Simulation summary

GGA-PBEsol run on SbVSe4 in Imma, (110) surface, 5.2 Å film (remark: doubtful) finished: mean density of states in a window of roughly ±0.2 eV centred on EF = 0.450 states/eV per atom
LDA run on B2 CoAl in Pm-3m, (110) surface, 18.1 Å film finished: mean density of states in a window of roughly ±0.2 eV centred on EF = 0.507 states/eV per atom
r2SCAN+SOC run on tetragonal WSi₂(001) surface, 7.8 Å slab finished: mean density of states in a window of roughly ±0.2 eV centred on EF = 0.489 states/eV per atom
GGA-PBEsol run on La2PtAu in Amm2, (010) surface, 7.9 Å film finished: mean density of states in a window of roughly ±0.2 eV centred on EF = 0.769 states/eV per atom
GGA-PBEsol run on Ti₂CN(001) surface in Pmmn, #59, 12.0 Å slab finished: mean density of states in a window of roughly ±0.2 eV centred on EF = 0.307 states/eV per atom
LDA run on AlPdHf in F4̄3m, #216 finished: mean density of states in a window of roughly ±0.2 eV centred on EF = 1.825 states/eV per atom, ⟨vF⟩ = 1.451 10⁵ m/s
r²SCAN run on HfSi, film, in (100) orientation,, approximately 14 Å thick, with Sc on the outermost Hf sites finished: mean density of states in a window of roughly ±0.2 eV centred on EF = 0.408 states/eV per atom
GGA-PBE run on Zn₄AuY(112̄0) surface in P6/mmm, #191, 6.6 Å slab (remark: doubtful) finished: mean density of states in a window of roughly ±0.2 eV centred on EF = 0.622 states/eV per atom
RPBE run on HfTiSi4 in Amm2, (010) surface, 5.4 Å film (remark: doubtful) finished: mean density of states in a window of roughly ±0.2 eV centred on EF = 0.817 states/eV per atom
GGA-PBE run on LiNiP in P4/nmm, (100) surface, 5.6 Å film finished: mean density of states in a window of roughly ±0.2 eV centred on EF = 0.427 states/eV per atom
GGA-PBEsol run on Cd₂SnSe₂Te(112̄0) surface in P3̄m1, #164, 8.3 Å slab (remark: doubtful) finished: mean density of states in a window of roughly ±0.2 eV centred on EF = 0.088 states/eV per atom
AM05 run on ε-TaN(101̄0) surface in P6̄2m, #189, 16.4 Å slab finished: mean density of states in a window of roughly ±0.2 eV centred on EF = 0.236 states/eV per atom
GGA-PBE run on Zr₂ScC₃(001) surface in I4/mmm, #139, 6.9 Å slab finished: mean density of states in a window of roughly ±0.2 eV centred on EF = 0.487 states/eV per atom
r²SCAN run on bcc Ta finished: mean density of states in a window of roughly ±0.2 eV centred on EF = 1.225 states/eV per atom, ⟨vF⟩ = 6.350 10⁵ m/s
GGA-PBE run on alpha-MoSi2 in I4/mmm, (110) surface, 6.8 Å film finished: mean density of states in a window of roughly ±0.2 eV centred on EF = 0.554 states/eV per atom
r²SCAN run on NiAs-type CuSn(101̄0) surface in P6₃/mmc, #194, 3.6 Å slab finished: mean density of states in a window of roughly ±0.2 eV centred on EF = 0.484 states/eV per atom
PBE+D3 run on CdAg₂Li(110) surface in Fm3̄m, #225, 11.7 Å slab (remark: doubtful) finished: mean density of states in a window of roughly ±0.2 eV centred on EF = 0.339 states/eV per atom
r²SCAN run on WNbTe₄ in Cm, #8 finished: mean density of states in a window of roughly ±0.2 eV centred on EF = 0.455 states/eV per atom
GGA-PBEsol run on ZrMoN2 in P-6m2, (11-20) surface, 7.4 Å film finished: mean density of states in a window of roughly ±0.2 eV centred on EF = 0.607 states/eV per atom
GGA-PBEsol run on marcasite-type CrSb₂(010) surface, 3.4 Å slab (remark: not the ground state) finished: mean density of states in a window of roughly ±0.2 eV centred on EF = 0.849 states/eV per atom, DOS spin polarization near EF = 16.04 %, maximum local spin moment = 3.778 Bohr magnetons
GGA-PBEsol run on IrLaSi₃(100) surface in I4mm, #107, 6.4 Å slab finished: mean density of states in a window of roughly ±0.2 eV centred on EF = 0.404 states/eV per atom
vdW-DF-C09 run on MnP-type NiSi in Pnma, #62 finished: mean density of states in a window of roughly ±0.2 eV centred on EF = 0.286 states/eV per atom
GGA-PBEsol run on Ru₃Fe(0001) surface in P6₃/mmc, #194, 4.2 Å slab (remark: doubtful) finished: mean density of states in a window of roughly ±0.2 eV centred on EF = 1.547 states/eV per atom
GGA-PBEsol run on NiPd₂RuGe₂(100) surface in P4/nmm, #129, 5.5 Å slab finished: mean density of states in a window of roughly ±0.2 eV centred on EF = 0.601 states/eV per atom